Simulation summary

We ran r2SCAN on tetragonal niobium monoarsenide (I4<sub>1</sub>md) and found that its r²SCAN adsorption energy of H is -1.083 eV.
When Sr3WO6 (P21/c) is calculated with HSE06, the computed smallest direct band-gap energy E<sub>g</sub>,dir is 4.77 eV and the computed band gap including spin-orbit coupling is 4.52 eV.